DFT results

PBEsol predicts that monoclinic AgZnInTe3 (#8) (carriers: holes, per-atom: 0.1) has a Tc at a hole doping level of 0.1 per atom of 0.0 K, a superconducting critical temperature Tc at a hole doping of 0.1 per atom (anisotropic theory) of 0.0 K, an e-ph coupling parameter with 0.1 electrons removed per atom of 0.23 and an electron-phonon-coupling-weighted log-average phonon energy at a hole concentration of 0.1 per atom of 6.3 meV.
PBEsol predicts that cubic ZnTe (zinc telluride) (#216) (carriers: holes, per-atom: 0.1) has a Tc at a hole doping level of 0.1 per atom of 0.0 K, a superconducting critical temperature Tc at a hole doping of 0.1 per atom (anisotropic theory) of 0.0 K, an e-ph coupling parameter with 0.1 electrons removed per atom of 0.26 and an electron-phonon-coupling-weighted log-average phonon energy at a hole concentration of 0.1 per atom of 9.3 meV.